formula, space group, case, method, remark, result
NdPd3S4, Pm-3n, -, r2SCAN, 4f moments left out, net moment 0.00 μB per atom
Ba16ZrTi7Se32, Cm, -, HSEsol, -, volume 30.7 Å³ per atom
LaPtIn, P-62m, "(11-21) surface, slab: large", "learned potential, on a structure that it relaxed and DFT didn't", -, "adsorption energy of O by a learned potential, on a structure that it relaxed and DFT didn't -1.88 eV"
ScTaC, Pmmn, -, r2SCAN, -, net moment 0.00 μB per atom
CaLa2Bi2, I4/mmm, -, r2SCAN+rVV10, -, net moment 0.00 μB per atom
Ba3SeO6, C2/m, -, HSE06, -, net moment 0.00 μB per atom
ReCu3Si8P12, P1, -, HSE06, -, theoretical band gap 0.30 eV
α-pentatantalum trisilicide, I4/mcm, dilute Pt dopant, r2SCAN, -, heat of solution of Pt -0.60 eV; heat of solution of Pt at saturation 0.40 eV; change of volume by one atom of Pt 3.2 Å³